Simulation summary

compound	case	theory	remark	initial-state chemical shift of the Zn 1s binding energy from its mean in the defect-free film [eV]	initial-state Zn 1s core-level binding energy shift relative to the same atom in the defect-free structure [eV]
amorphous In-Zn mixed oxide with a molar In-to-Zn ratio of 1:2	Zn atom (neighbours O at 1.92, 2.01, 2.14 and 2.25 Å; H at 1.69 Å; nearest metal Zn at 2.80 Å; 1.69 Å from the defect) at an O vacancy holding one H (charge +1; as H on metal; the missing O was bonded to 1 In and 3 Zn; nearest metals Zn at 1.7 Å, Zn at 2.0 Å, Zn at 2.3 Å, In at 2.8 Å and In at 3.1 Å)	r2SCAN meta-GGA	not checked against measurements; a learned potential made the glass; includes a lasting rearrangement of the glass; without the cell's charged background, about 0.2 eV higher per unit of positive charge; with the core hole its sign may differ	0.32	0.48